compound & symmetry & system & method & remark & result \\
\hline
Si$_{36}$O$_{75}$H$_6$ model of amorphous SiO$_2$ with a 1:6 OH-to-Si ratio & - & one Cl2 molecule, at one cell's bottleneck, in a ring of 10 Si and 10 O atoms, centred 1.65 Å from the nearest atom of the undisturbed glass, closest contact Cl to H 2.58 Å, at the transition state & r²SCAN+rVV10 & the glass is a bond-switching model & Bader charge of the molecule 0.02 e; bond length in the molecule 1.971 Å; largest displacement of an atom of the glass 2.94 Å; strain energy of the glass 1.05 eV; strain energy that stays once the gas is removed 0.35 eV \\
oxygen interstitial defect in a-In-Ga-O, In/Ga = 1/1 & - & at a site where it relaxes in charge state 0 to a peroxide ion, with O–In bonds of 2.26, 2.31 and 2.41 Å on one O and 2.16 and 2.30 Å on the other & DFT (r2SCAN) & a learned potential made the glass; not checked against measurements, and a related check on crystals missed; the RPA puts such levels lower in energy; one site in one model & transition level below conduction band (0/-2) 0.99 eV \\
amorphous indium gallium zinc oxide with an atomic ratio of In:Ga:Zn = 1:3:6 & - & O atom (of a hydroxyl; neighbours Zn at 2.02 Å (which has 4 O), Zn at 2.08 Å (4 O), In at 2.46 Å (5 O); H at 0.989 Å; 0.99 Å from the defect) at interstitial H (charge +1; as a hydroxyl; nearest metals Zn at 2.2 Å, Zn at 2.4 Å, Ga at 2.4 Å, In at 2.7 Å and Zn at 2.8 Å) & LAK on r²SCAN geometries & such values missed their lab check; a learned potential made the glass & quadrupole coupling C_Q of ¹⁷O -4.19 MHz; field-gradient asymmetry η 0.53 \\
hafnium zirconate & P$\bar{1}$, No. 2 & interstitial K, chemically ordered alloy & DD-RSH-CAM & - & distance from the K atom to its nearest neighbour, O (charge +1) 2.22 Å; distance from the K atom to its nearest neighbour, O (charge 0) 2.23 Å \\
a-InZnO (In:Zn = 1:5) & - & O atom (neighbours Zn at 1.90 Å (which has 4 O), Zn at 1.93 Å (4 O), Zn at 1.95 Å (4 O), Zn at 1.97 Å (4 O)), pristine, quenched model 5, 1 eV broadening, energies calibrated against the measured ZnO peak & r²SCAN with half a core hole & not checked against measurements; a learned potential made the glass & peak cross-section of the O K-edge absorption (1st of 3 peaks) 1.21 Mb; peak cross-section of the O K-edge absorption (2nd of 3 peaks) 0.59 Mb; peak cross-section of the O K-edge absorption (3rd of 3 peaks) 0.62 Mb \\
gaseous Ir(OH)2F4 & - & - & ωB97M-V//ωB97X-D3(BJ) & - & ground-state spin multiplicity 4 \\
anatase TiO$_2$ supercell of 16 formula units with 1 Zn and 1 W substituting for Ti & - & lowest-energy atomic arrangement found, Pmm2 after optimization at zero stress, referred to ideal anatase axes a ≤ b & PBEsol on r²SCAN+rVV10 geometries & not checked against measurements & mean Born effective charge of W along a 8.20 e; mean Born effective charge of W along b 6.58 e; mean Born effective charge of W along c 7.30 e; mean Born effective charge of O along a -3.19 e; mean Born effective charge of O along b -3.12 e; mean Born effective charge of O along c -2.73 e \\
uncovered (0001) face of ruthenium & - & band of the up-and-down vibration of H bonded to three Ru (one mode per cell) at the reacting site after the step Me* → CH2* + H* (earlier: Me is adsorbed alone), 1.0 nm² supercell & DFT-PBEsol & not checked against measurements; the product may have lower forms & infrared intensity (per cell, field normal to the surface) 0.1 km/mol \\